{"formula": "TaTi3C4", "sg": "Pm-3m, cubic", "case": "in the unit cell of Hf3TaC4", "xc": "PET-MAD-S 1.6 (machine-learned potential)", "K0 [GPa]": 159}
{"formula": "AgInOS", "sg": "P21/c", "xc": "LDA", "formation energy [eV per atom]": -0.90}
{"formula": "tin ditelluride (SnTe2)", "sg": "R-3m, rhombohedral", "case": "under 2 GPa pressure", "xc": "LDA (VWN)", "density of electronic states g(E) within roughly 0.2 eV on either side of the Fermi level [states/eV per atom]": 0.540}
{"formula": "rubidium lead trichloride (RbPbCl3)", "sg": "R-3, rhombohedral", "xc": "GW (G0W0 from r2SCAN)", "theoretical E_gap [eV]": 5.83}